First-principles data

formula & space group & method & remark & energy difference ΔE with respect to the I4/mcm phase [meV per atom] \\
\hline
FeGe2 & P42/mnm & DFT-r2SCAN & - & 53.14 \\
InAlTe2 & No. 62 & vdW-DF-cx & doubtful: it includes the strain energy of another functional's geometry & 86.71 \\